DFT results

Zr(NEtMe)4 adsorbed on bare bixbyite In2O3(111), molecularly adsorbed at 0.56 per nm² by r2SCAN+rVV10 → shortest bond length between an N atom of the adsorbate and an In atom of the surface 2.30 Å, shortest bond length between an Zr atom of the adsorbate and an O atom of the surface 2.25 Å, largest Zr-N bond length change upon adsorption 0.213 Å, largest C-N bond length change upon adsorption 0.030 Å, largest C-H bond length change upon adsorption -0.014 Å